Computed values

At the r2SCAN meta-GGA level, Mg5PdIn2Ga2 (space group P4/mbm) shows an average Bader charge of Mg of 1.48 e, an average Bader charge of Pd of -2.72 e, an average Bader charge of In of -0.50 e and an average Bader charge of Ga of -1.84 e.